{"compound": "pristine platinum (111) substrate", "system": "Al atom (bonded to 9 Pt of the surface) of the adsorbed product of the step AlMe2* → AlMe* + Me* (earlier: AlMe3 monomer dissociates at its bond to Me), surface coverage 0.94 nm⁻²", "method": "r²SCAN+rVV10", "remark": "one Me had left the Al atom beforehand, which the equation doesn't show; the program warned about the relaxation's electronic state; the product may have lower forms", "shortest Al–Pt_surf bond distance [angstrom]": 2.39, "length of the longest bond from aluminum to surface platinum [angstrom]": 2.83, "vertical offset Δz from the highest non-H atom of the pre-adsorption surface [angstrom]": -0.1}